DFT results

According to RPBE at r2SCAN's lattice, Te on As's site next to interstitial H in zinc-blende AlAs (F-43m) (charge 0, C3v symmetry) has a H–Al bond length at the defect (64-site supercell, single k-point) of 1.692 Å.